First-principles data

## ordered Mg0.5Zn0.5O (space group R-3m), Au substituting for Zn (Au_Zn), 6.25% gold-substituted, -1.5% equibiaxial strain in (0001) ∥ cubic {111}
DFT-r2SCAN results
net spin moment of the cell: 1 μB
largest spin moment on one atom: 0.487 μB

## ZrHfO3S (space group Pmm2), neutral Zr interstitial (Zr_i), cell size N_atoms = 24
DFT-PBEsol results
net spin moment of the cell: 0.074 μB
largest spin moment on one atom: 0.011 μB

## hafnium germanate (HfGeO4) (space group Cmmm), neutral Hf vacancy (V_Hf), cell size N_atoms = 48
DFT-r2SCAN results
net spin moment of the cell: 4 μB
largest spin moment on one atom: 0.606 μB

## 3C-carborundum (space group F-43m), neutral interstitial F atom (F_i), cell size N_atoms = 54
DFT-PBE results
remark: doubtful: the moment doesn't fit the electron count, so bands are partly filled on this k-mesh
net spin moment of the cell: 0.778 μB
largest spin moment on one atom: 0.024 μB

## Cd2HgS2Se (space group P3m1), In substituting for Cd (In_Cd) (next to 3 S and 1 Se), 25% In doping
DFT-PBEsol results
remark: doubtful
net spin moment of the cell: 0.000 μB
largest spin moment on one atom: 0.000 μB

## orthorhombic barium titanium oxide, neutral O vacancy (V_O) (next to 1 Ti), cell size N_atoms = 30
revPBE results
remark: doubtful: the moment doesn't fit the electron count, so bands are partly filled on this k-mesh
net spin moment of the cell: 1.114 μB
largest spin moment on one atom: 0.280 μB

## ordered Sn0.25Si0.75C (space group R3m), neutral C interstitial (C_i), cell size N_atoms = 32
DFT-PBE results
remark: doubtful: the moment doesn't fit the electron count, so bands are partly filled on this k-mesh
net spin moment of the cell: 0.767 μB
largest spin moment on one atom: 0.240 μB

## inverse perovskite barium lithium fluoride, neutral Ba vacancy (V_Ba), cell size N_atoms = 40
DFT-r2SCAN results
net spin moment of the cell: 2 μB
largest spin moment on one atom: 0.088 μB

## In2AlP2Sb (space group P3m1), neutral In vacancy (site 1 of 4), 36-atom cell
DFT-r2SCAN results
remark: doubtful: the moment doesn't fit the electron count, so bands are partly filled on this k-mesh
net spin moment of the cell: 0.624 μB
largest spin moment on one atom: 0.106 μB

## ordered Cd0.5Zn0.5O (space group P3m1), neutral Cd vacancy (V_Cd), cell size N_atoms = 36
DFT-PBE results
remark: doubtful: the moment doesn't fit the electron count, so bands are partly filled on this k-mesh
net spin moment of the cell: 1.889 μB
largest spin moment on one atom: 0.268 μB

## ordered Sc0.25Ga0.25Al0.5N (space group P3m1), Zn substituting for Al (Zn_Al) (site 1 of 2), sublattice concentration 1/8
DFT-PBEsol results
net spin moment of the cell: 1 μB
largest spin moment on one atom: 0.252 μB

## lithium hexafluoroniobate (LiNbF6) (space group R-3), Mo substituting for Nb (Mo_Nb), sublattice concentration 1/4
DFT-PBEsol results
net spin moment of the cell: 1 μB
largest spin moment on one atom: 0.806 μB